DFT results

## Mg2In5Bi (Pbam)
r²SCAN results
interband ε2 (0.5 eV): 231
interband ε2 (0.75 eV): 115
interband ε2 (1 eV): 73
interband ε2 (1.25 eV): 46
interband ε2 (1.5 eV): 32
interband ε2 (2 eV): 20

## orthorhombic lanthanum iridium platinum silicide (La3Ir2Pt2Si4) (#71)
r²SCAN results
interband ε2 (3 eV): 12
interband ε2 (5 eV): 8.9

## orthorhombic barium rhodium silicide (BaRh2Si) (#59)
r²SCAN results
interband ε2 (3 eV): 12
interband ε2 (5 eV): 5.6

## La2FeAuC (P4/mmm)
r²SCAN results
interband ε2 (0.5 eV): 50
interband ε2 (0.75 eV): 28
interband ε2 (1 eV): 29
interband ε2 (1.25 eV): 19
interband ε2 (1.5 eV): 20
interband ε2 (2 eV): 16

## cubic barium gallium niobium oxide (Ba4GaNb3O12) (#229)
r²SCAN results
interband ε2 (0.5 eV): 0.27
interband ε2 (0.75 eV): 3.4
interband ε2 (1 eV): 11
interband ε2 (1.25 eV): 3.3
interband ε2 (1.5 eV): 1.2
interband ε2 (2 eV): 0.09

## hexagonal intermetallic SrAl3 (#194)
r²SCAN results
interband ε2 (0.5 eV): 102
interband ε2 (0.75 eV): 87
interband ε2 (1 eV): 56
interband ε2 (1.25 eV): 40
interband ε2 (1.5 eV): 28
interband ε2 (2 eV): 22

## Zn2Ga6Al3 (R-3m)
r²SCAN results
interband ε2 (3 eV): 7.2
interband ε2 (5 eV): 1.3

## orthorhombic lanthanum yttrium nickel silicide (LaYNi2Si4) (#38)
r²SCAN results
interband ε2 (0.5 eV): 44
interband ε2 (0.75 eV): 22
interband ε2 (1 eV): 18
interband ε2 (1.25 eV): 19
interband ε2 (1.5 eV): 18
interband ε2 (2 eV): 17

## Co2FeGe (P4/mmm)
r²SCAN results
interband ε2 (0.5 eV): 22
interband ε2 (0.75 eV): 12
interband ε2 (1 eV): 10
interband ε2 (1.25 eV): 15
interband ε2 (1.5 eV): 19
interband ε2 (2 eV): 29

## orthorhombic intermetallic Ba2PdAuIn4 (#38)
r²SCAN results
interband ε2 (0.5 eV): 55
interband ε2 (0.75 eV): 36
interband ε2 (1 eV): 27
interband ε2 (1.25 eV): 24
interband ε2 (1.5 eV): 19
interband ε2 (2 eV): 15

## monoclinic zirconium antimonide (Zr5Sb) (#12)
r²SCAN results
interband ε2 (0.5 eV): 78
interband ε2 (0.75 eV): 59
interband ε2 (1 eV): 49
interband ε2 (1.25 eV): 37
interband ε2 (1.5 eV): 30
interband ε2 (2 eV): 20

## triclinic cadmium bismuth antimonide (CdBiSb) (#1)
r2SCAN+rVV10 results
interband ε2 (0.5 eV): 114
interband ε2 (0.75 eV): 92
interband ε2 (1 eV): 65
interband ε2 (1.25 eV): 51
interband ε2 (1.5 eV): 45
interband ε2 (2 eV): 26